{"compound": "fluorinated monoclinic HfO2(-111), with 18.3 F per nm²", "system": "surface Hf atom (bonded to 7 O and F; 5.5 Å below the adsorbate-free surface's top heavy atom) beside intact adsorbed HfI4, coverage 0.76 per nm²", "method": "HSE06 ΔSCF on r²SCAN+rVV10 geometries", "remark": "its lab check passed, but had no case like this; the surface is metastable, as it has a lower form; its calibration, in a metal, may not carry over; at best metastable, as a reacted form is lower; a bond of the surface opens; less sure for a transition metal in a compound", "BE(Hf 4f7/2) relative to E_vac of the surface prior to adsorption (single-line experimental calibration) [eV]": 23.85}
{"compound": "β-Si₃N₄(10-10) (4.5 NH₂/nm², 4.5 NH/nm²)", "system": "Hf atom (bonded to 4 N, and to 2 N of the surface) of intact adsorbed Hf(NMe2)4, coverage 0.76 per nm²", "method": "PBEsol ΔSCF on r²SCAN+rVV10 geometries", "remark": "its lab check passed, but had no case like this; its calibration, in a metal, may not carry over; less sure for a transition metal in a compound", "BE(Hf 4f7/2) relative to E_vac of the surface prior to adsorption (single-line experimental calibration) [eV]": 18.31}